DFT results

| Crystal | Space group | Method | ρ [g/cm³] | Decomposition energy (negative if stable) [meV per atom] | D(E_F) [per eV per atom] |
|---|---|---|---|---|---|
| tetragonal Ta2Se | P4/nmm | vdW-DF-cx | 13.20 | -10 | 0.65 |